Computed values

a-InGaO (In:Ga = 2:1), O atom (bonded to 1 In and 2 Ga at 1.86 to 2.26 Å), defect-free, melt-quenched sample 7 / HSE06 on r²SCAN geometries (remark: such values missed their lab check; a learned potential made the glass) / quadrupole coupling C_Q of ¹⁷O -3.92 MHz
(111) face of bare gold, ordered monolayer of the sulfonic acid C8H18O3S (R-SO3H → RSO3* + ½ H2, R = octyl), 3.43 molecules/nm², 1 per cell / optB88-vdW on rev-vdW-DF2 geometries (remark: not checked against measurements; without the herringbone reconstruction) / reaction energy per molecule (from the uncoated surface and the gas, negative if favourable) -1.00 eV
cubic Rh in Fm-3m, (320) slab, stepped surface with (110) terraces, unreconstructed / PBEsol (remark: not checked against measurements) / surface energy 3.00 J/m2
reaction Ni(PF3)* → Ni* + PF3* on Ni-terminated δ-Ni2Si(100) (axes b < a < c) precovered with 8.6 SiCl per nm², simulation cell of 1.05 nm² in the surface plane / optB88-vdW//rev-vdW-DF2 (remark: the same calculation in rev-vdW-DF2 missed its lab check on clean surfaces' barriers; the layer has a lower arrangement that the search missed; the layer rearranges into a higher form than its reference, and a lower one may exist; it binds differently on the clean surface; the clean surface's value is doubtful) / energy of the transition state less that on the clean surface, both relative to the gas 0.95 eV